First-principles data

| Formula | System | Theory | Remark | Result |
|---|---|---|---|---|
| a free-standing (001) film of 6 cation layers cut from polar orthorhombic (Pca21) Hf0.5Zr0.5O2 | polar axis c, Hf and Zr in alternate planes, with 1 × (Cl⁻ added on the positive face and H⁺ added on the negative face) per 26 Å² cell | r²SCAN+rVV10 | not checked against measurements; rough, as the bare film leaves this phase | ΔE_rxn per pair of charges added to the faces (clean-slab reference, HCl consumed, exothermic if negative) -1.834 eV |
| unsupported (011) nanosheet comprising 8 cationic layers of orthorhombic Pca21-ZrO₂ | polar axis along c, 1 H₂O adsorbed on each surface per 38 Å² cell | LDA on r²SCAN+rVV10 geometries | the same calculation in r2SCAN+rVV10 missed its lab check; includes the effect of the field from its faces' net charge; it may have no barrier to the lower form; rough, as the bare film leaves this phase; only metastable | E_ads per H₂O on the clean slab (negative if exothermic) -1.205 eV |
| unsupported (111) nanosheet comprising 3 cationic layers of orthorhombic Pca21-HfO₂ | polar axis along c, 4 H₂O adsorbed on each surface per 45 Å² cell | PBEsol on r²SCAN+rVV10 geometries | the same calculation in r2SCAN+rVV10 missed its lab check; includes the effect of the field from its faces' net charge | E_ads per H₂O on the clean slab (negative if exothermic) -1.179 eV |